First-principles data

According to PBEsol, the (100) surface plane of CdKSb (P4/nmm) (7.2 Å film) has a surface formation energy of 0.4 J/m2. At the LDA level, the (010) surface plane of Si2TiZr (Pmc21) (10.2 Å film) shows a surface formation energy of 2.6 J/m2.